## hexagonal Mg$_{2}$Ge$_{3}$O$_{8}$ [P6$_{3}$mc, No. 186]
SevenNet-l3i5 (machine-learned potential) results
remark: without LO-TO splitting
ω$_{max}$(Γ): 733 cm^-1

## trigonal Cd$_{4}$Pb$_{2}$S$_{5}$Te [P3m1, No. 156]
GGA-PBE results
remark: without LO-TO splitting
ω$_{max}$(Γ): 271 cm^-1

## TiSnGe2O8 [Cmmm], on the lattice of HfSnGe2O8
GGA-PBEsol results
remark: without LO-TO splitting
ω$_{max}$(Γ): 730 cm^-1

## cubic AgAu$_{2}$Ga [F$\bar{4}$3m, No. 216]
PET-MAD-S 1.6 (machine-learned potential) results
remark: without LO-TO splitting
ω$_{max}$(Γ): 119 cm^-1

## rhombohedral LuInGa$_{2}$O$_{6}$ [R3, No. 146]
MACE-MPA-0 (machine-learned potential) results
remark: without LO-TO splitting
ω$_{max}$(Γ): 609 cm^-1

## cubic ordered Ta$_{0.5}$Nb$_{0.5}$W [F$\bar{4}$3m, No. 216], pressure: 3 GPa
GGA-PBEsol results
remark: without LO-TO splitting
ω$_{max}$(Γ): 242 cm^-1

## trigonal TiO$_{2}$ [P3$_{2}$21, No. 154]
PBE+U results
remark: without LO-TO splitting
ω$_{max}$(Γ): 939 cm^-1
lab value: TiO2 (rutile, P42/mnm): highest zone-centre phonon 826 cm⁻¹ (Raman-active B2g mode)

## Ta5VC4 [P-3m1]
PET-OMat-S (machine-learned potential) results
remark: without LO-TO splitting
ω$_{max}$(Γ): 659 cm^-1